r²SCAN run on BaIr2In9(10-10) surface [P6/mmm, No. 191], top layer a half-occupied layer of BaIn, then 2 In finished: surface formation energy = 0.77 J/m²
r2SCAN+rVV10 run on CaCoSi [P4/nmm], (001) surface, ending in Ca over Si finished: surface formation energy = 0.54 J/m²
r²SCAN run on CoRh2Se4(100) surface [C2/m, No. 12], top layer a half-occupied layer of Co, then 2 Se finished: surface formation energy = 0.52 J/m²
r²SCAN run on C14 TiCr2(10-11) surface [P6_3/mmc, No. 194], top layer a half-occupied layer of Cr, then TiCr finished: surface formation energy = 3.23 J/m²